DFT results

TiW2 (Cmmm)
functional: DFT-PBE
density of states within about 0.4 eV of the Fermi level: 0.938 states/eV per atom

sphalerite zinc telluride(110) slab, 17.5 Å thick
functional: PBE+D3
electron affinity: 3.6 eV
expt.: ZnTe (zincblende, F-43m): electron affinity = 3.53 eV (300 K)